{"compound": "BAl5As6", "space_group": "Pmm2, #25", "method": "SevenNet-0 (machine-learned potential)", "bulk elastic modulus [GPa]": 71}